| formula | space group | system | functional | remark | result |
|---|---|---|---|---|---|
| amorphous HfO2 surface bearing 6.7 OH groups per nm² | - | reaction [C2H3O2]* + Ru(EtCp)2 → EtCp* + [C2H3O2]Ru(EtCp)* (Ru(EtCp)2 = bis(ethylcyclopentadienyl)ruthenium) at a full inhibitor layer of acetic acid (bound by AcOH + OH* → C2H3O2* + H2O; 6.7 per nm²), less one molecule per cell,, 1.19 nm² supercell, gas pressure 10 Pa | transition-state theory on r2SCAN+rVV10 | not checked against measurements; from a constrained structure, not a true saddle; one patch of a glass that a learned potential made; with estimated vibrations | log10(ν / s⁻¹) of the reaction out of the adsorbed state at 250 °C 12.5; log10 of the rate constant from the adsorbed state in s⁻¹ at 250 °C -31.4 |
| amorphous Ga-Zn oxide (Ga:Zn = 1:1) | - | O atom (neighbours Ga at 1.79 Å (which has 4 O), Zn at 1.93 Å (3 O), Zn at 1.96 Å (4 O); 3.35 Å from the defect) at an O vacancy (charge +1; the missing O was bonded to 4 Zn; nearest metals Zn at 1.9 Å, Zn at 1.9 Å, Zn at 2.1 Å, Zn at 2.8 Å and Ga at 3.3 Å) | LAK on r2SCAN geometries | not checked against measurements; a learned potential made the glass; this form is never the stable one in HSE06 | ¹⁷O isotropic hfcc -45.1 MHz; ¹⁷O hyperfine principal value (smallest in magnitude) -35.2 MHz; ¹⁷O hyperfine principal value (intermediate in magnitude) -35.8 MHz; largest-magnitude principal value of the ¹⁷O hyperfine tensor -64.4 MHz |
| loss of one H atom from adsorbed RuH(PF2) to the Ru(0001) surface, leaving Ru(PF2)* and H* | - | - | r2SCAN+rVV10//rev-vdW-DF2 | the same calculation in rev-vdW-DF2 missed its lab check | activation energy from the adsorbed reactant 0.11 eV |
| aluminium nitride | - | Zr replacing Al, defect charge +1, conc. 1E20 cm-3, w/o free-carrier scattering, directional avg. | HSE06 (partly with r2SCAN force constants) + T-matrix and Boltzmann transport | the same calculation in r2SCAN missed its lab check on dopants that give free carriers; the defect's scattering is probably a little low | thermal conductivity (lattice part, 200 K) 196 W/m-K; thermal conductivity (lattice part, 400 K) 110 W/m-K; thermal conductivity (lattice part, 600 K) 78.6 W/m-K |
| aluminium arsenide | - | Ti replacing Al, defect charge of +1 | r2SCAN meta-GGA | - | on-site IFC of Ti (isotropic) 12.5 eV/Å² |
| Ti(HN(CH3)2)(N(CH3)2)CpN adsorbed on N/Ti-terminated TiN(100) | - | - | optB88-vdW//rev-vdW-DF2 | the same calculation in rev-vdW-DF2 missed its lab check; some starts fell apart, so it may be short-lived | energy of formation from Ti(s), CH4(g), NH3(g) and H2(g) 5.97 eV |
| NbCl5 adsorbate on a clean RuAl(110) substrate | - | coverage 1.00 per nm², reacted: split into NbCl3 (on Al and Ru) and 2 × Cl (on Al and Ru), 2 Nb-Cl bonds opened | vdW-DF2 | the same calculation in r2SCAN+rVV10 missed its lab check; other products may be lower | E_ads for reactive adsorption from the gas phase (negative if exothermic) -2.82 eV |
| gas-phase reaction B(hmds)3 → B(hmds)2 + hmds | - | hmds: bis(trimethylsilyl)amido | PBE0-D3(BJ) | - | reactant B-N distance to the leaving group 1.474 Å; total Mayer-Wiberg bond order to the leaving ligand 1.08; relaxed force constant of the breaking bond 398 N/m; net Bader charge on the leaving group in the reactant -0.75 e; electronic dissociation energy to frozen fragments 560 kJ/mol |
| non-crystalline In-Zn oxide of metal composition In:Zn = 1:3 | - | In atom (bonded to 6 O at 2.18 to 2.31 Å), defect-free, melt-quenched sample 1 | HSE06 on r2SCAN geometries | such values missed their lab check, which had only other elements; a learned potential made the glass | ¹¹⁵In quadrupolar coupling constant C_Q 139 MHz |
| CO2* decomposition into CO* and O* on molybdenum (110) precovered with 7.1 CO nm⁻² | - | supercell area of 1.12 nm² | r2SCAN+rVV10//rev-vdW-DF2 | not checked against measurements | ΔE_rxn (species adsorbed separately) -1.66 eV |
| reaction Al(Me-amd)(CH3)* → Al(Me-amd)* + CH3* on θ-CuAl2(001) | - | Me-amd: N,N'-dimethylacetamidinate | non-spin-polarized r2SCAN+rVV10//rev-vdW-DF2 | the same calculation in rev-vdW-DF2 missed its lab check; these minima needn't be the lowest | E_a (forward, from the last local minimum before the TS) 0.513 eV; intrinsic reverse barrier from the local minimum adjoining the transition state on the product side 0.068 eV |
| anatase TiO2 with 1 Sc for Ti and 1 Ta for Ti in 16 formula units | - | lowest arrangement found, stress-free, space group Pmm2, the ideal anatase cell's axes a ≤ b | r2SCAN+rVV10 | this method missed its lab check | frequency of the soft mode polarized along a 80 cm⁻¹; soft-mode frequency along the b axis 225 cm⁻¹; soft-mode frequency along the c axis 320 cm⁻¹; soft-mode fraction of the ionic dielectric tensor component ε_ion,aa 0.12; proportion of the ionic dielectric response along b arising from the soft phonon 0.20; ratio of the soft-mode dielectric strength to the ionic permittivity along c 0.23 |
| isolated slab with 2 metal-atom layers built from bulk P42/nmc Hf0.5Zr0.5O2 in the (110) orientation | - | indexed on a 3.6 × 3.6 × 5.2 Å cell, Hf and Zr in alternate planes, in-plane lattice relaxed, with areas as cut, bare, held to its symmetry | HSE06 on r2SCAN+rVV10 geometries | not checked against measurements | relative energy of the parent bulk polymorph, referenced to bulk monoclinic P21/c 124.8 meV per cation |
| parallel-aligned GaS homobilayer with AbbA-BccB stacking order | - | stacking written from the bottom layer up, anion sites capitalized, field-effect doping with two symmetric gates, 300 K electronic temperature, no relaxation upon doping | DFT-LDA | not checked against measurements | fraction of the 2DEG in layer 1 from the bottom at sheet density n_s = 0.3×10¹³ cm⁻² 0.52; fraction of the 2DEG in layer 2 from the bottom at sheet density n_s = 0.3×10¹³ cm⁻² 0.48; fraction of the 2DEG in layer 1 from the bottom at sheet density n_s = 1×10¹³ cm⁻² 0.51; fraction of the 2DEG in layer 2 from the bottom at sheet density n_s = 1×10¹³ cm⁻² 0.49; fraction of the 2DEG in layer 1 from the bottom at sheet density n_s = 3×10¹³ cm⁻² 0.50; fraction of the 2DEG in layer 2 from the bottom at sheet density n_s = 3×10¹³ cm⁻² 0.50 |
| gaseous Si(nPr)Cl | - | name: chloro(propyl)silicon | B2GP-PLYP-D3(BJ)//ωB97X-D3(BJ) | not checked against measurements | VIE 8.56 eV; adiabatic ionisation energy 8.10 eV; E(neutral) − E(anion) with both at the neutral equilibrium geometry 0.62 eV; vertical detachment energy (VDE) of the anion 1.05 eV |
| near-interfacial In DB backed by one O and two P in the Al2O3/InP(001) heterostructure (In-terminated substrate) | - | 0.4 Å into the InP from interface 2, the lower cation-terminated (001) face of InP against Al2O3, total charge 0, reaction: In• + H2O → In-OH + H | LC-ωPBE | one path at one site in one model; the released atom ends up bonded, not free; not checked against measurements | apparent reaction barrier measured from the isolated neutral dangling bond and gaseous H2O 0.94 eV |
| free-standing ZrO2 slab (parent phase: polar orthorhombic Pca21, orientation: (011), cation layers: 8) | - | polarization along c, 1 OH⁻ adsorbed on the positive surface and 1 H⁺ on the negative surface per 38 Å² cell | r2SCAN on r2SCAN+rVV10 geometries | not checked against measurements; rough, as the bare film leaves this phase | H2O adsorption energy per pair of charges placed on the faces, relative to the clean slab (negative if exothermic) -0.815 eV |
| isolated neutral He–Pt atom pair | - | positive sign corresponds to δ+ on Pt, lowest electronic state obtained | scalar-relativistic r2SCAN | - | μ(R = 0.35 Å) 0.87 D; μ(R = 0.4 Å) 1.00 D; μ(R = 0.45 Å) 1.10 D; μ(R = 0.5 Å) 1.18 D; μ(R = 0.6 Å) 1.27 D; μ(R = 0.7 Å) 1.26 D |
| Ni2Si growth by thermal ALD from alternating pulses of Ni(PF3)4 (first) and SiH3Cl (second) on a δ-Ni2Si(100) substrate with Ni termination (cell axes b < a < c) | - | doses: 10 Pa for 2 s then 100 Pa for 10 s, with 5 s purges | a mean-field microkinetic model on r2SCAN+rVV10//rev-vdW-DF2 (worse than guessing on published processes) | this model missed its lab check; growth from the precursor alone may be false; saturation is unsure, as dense layers rebuild the surface; unlimited, CVD-like growth from an endless supply of gas, off the film's composition | net number of Ni atoms deposited per unit area per cycle at 100 °C 0.37 atoms/nm²; net number of Si atoms deposited per unit area per cycle at 100 °C 0.74 atoms/nm² |
| gaseous InFBr | - | name: bromofluoroindium | ωB97X-D3(BJ) | - | vibrational wavenumber in the harmonic approximation (mode 1 out of 3, lowest first) 98 cm⁻¹; vibrational wavenumber in the harmonic approximation (mode 2 out of 3, lowest first) 251 cm⁻¹; vibrational wavenumber in the harmonic approximation (mode 3 out of 3, lowest first) 570 cm⁻¹ |
| Al2O3 (amorphous, bare surface) | - | reaction HfCl4 → HfCl3* + Cl*, surface cell area 1.11 nm² | ωB97M-V//r2SCAN+rVV10 | r2SCAN+rVV10 missed its lab check on barriers; one patch of a glass that a learned potential made | activation barrier from the adsorbed state 0.44 eV; E_TS relative to the separated reactants -2.70 eV |
| vapor-phase elimination of atomic H from PHCl to give PCl | - | - | CCSD(T)//ωB97X-D3(BJ) | not checked against measurements | BDE(0 K) 3.02 eV |
| one carbon atom per cell adsorbed on MnP-type NiSi(010) | - | 114 Å² surface supercell | PBEsol + Boltzmann transport | the same calculation in r2SCAN missed its lab check on pure metals | diffuse scattering fraction 1 - p (0 for specular scattering) 0.789; ⟨Δρ·d⟩ per surface, average over current directions, thick film 17.15 μΩ cm nm; Δρ·d per surface, thick-film limit, I ∥ [100] 13.76 μΩ cm nm; Δρ·d per surface, thick-film limit, I ∥ [001] 20.56 μΩ cm nm; per-defect diffuse scattering cross section 45.0 Å²; Δ(ρd) at 1 defect/nm², relative to the clean surface 9.79 μΩ cm nm |
| boron nitride | F-43m | As replacing N | HSE06 hybrid DFT | the host's gap may be too narrow | trap level E_t − E_v (+/0) 0.77 eV; trap depth E_c − E_t (+/0) 5.02 eV |
| Au2LaSi2 | I4/mmm | at the r2SCAN equilibrium geometry | HSE06 hybrid DFT | - | ρλ along the a axis at constant λ 18.1 ×10⁻¹⁶ Ω m²; (ρ₀λ)_c, constant mean free path 16.2 ×10⁻¹⁶ Ω m²; product of bulk resistivity and electron mean free path ρ_0λ (constant λ, conductivity averaged over directions) 17.4 ×10⁻¹⁶ Ω m² |
| titanium trialuminide | I4/mmm | neutral Al-site vacancy, element-rich limits at μ_i = μ_i(pure element) or where a vacancy formation energy reaches zero, other compounds neglected | optB86b-vdW on r2SCAN geometries | not checked against measurements | energy of formation at Ti-rich chemical potentials 1.90 eV; energy of formation at Al-rich chemical potentials 2.44 eV |
| zinc-blende GaAs | F-43m | Cr on Ga's site, net spin 3 μB at charge 0 and 4 μB at charge -1 | DD-r2SCAN | such values missed their lab check | full width at half maximum of the emission band at 0 K for electron capture at charge 0 0.10 eV; luminescence band width at 0 K for capture of a hole by the defect with charge -1 0.11 eV |
| the gas-phase silylation CuI + SiH4 → Cu(SiH3) + HI | - | - | ωB97X-D3(BJ) | - | change in entropy from reactants to products at 298 K and 1 bar 11.0 J/(mol K); reaction zero-point energy change ΔE_ZPE -6.2 kJ/mol |
| isolated neutral S–Ca atom pair | - | lowest-lying state found, unrestricted orbitals | scalar-relativistic LDA | unlike r2SCAN's | excess of α over β electrons at an interatomic distance of 0.7 Å 2; excess of α over β electrons at an interatomic distance of 1.1 Å 0.00; excess of α over β electrons at an interatomic distance of 1.3 Å 0.00 |
| gas-phase conversion of WCl5 to W(HCOO)Cl4 via protonolysis by HCOOH with release of HCl | - | - | PW6B95-D3(BJ)//ωB97X-D3(BJ) | the same calculation in ωB97M-V missed its lab check on transition metals' reaction enthalpies; strong spin-orbit coupling is left out | ΔH_rxn at 298 K -17.8 kJ/mol |
| elemental silicon | Fd-3m | decohesion at a (111) layer of interstitial fluorine atoms, 1.95 F atoms/nm² (1 per 4 primitive surface cells), charge-neutral supercell, cleaved between atomic layers 2.36 Å apart | r2SCAN meta-GGA | - | traction at a rigid opening displacement of 0.25 Å 14.9 GPa; traction at a rigid opening displacement of 0.45 Å 17.3 GPa; traction at a rigid opening displacement of 0.65 Å 16.2 GPa; traction at a rigid opening displacement of 0.9 Å 14.7 GPa; traction at a rigid opening displacement of 1.4 Å 10.0 GPa; traction at a rigid opening displacement of 2.2 Å 1.87 GPa |
| A7 elemental phosphorus | R-3m | at the r2SCAN equilibrium geometry | LAK | without dispersion, so weakly bound layers or chains may lie too far apart | ρλ along the a axis at constant λ 47.2 ×10⁻¹⁶ Ω m²; (ρ₀λ)_c, constant mean free path 77.6 ×10⁻¹⁶ Ω m²; product of bulk resistivity and electron mean free path ρ_0λ (constant λ, conductivity averaged over directions) 54.3 ×10⁻¹⁶ Ω m² |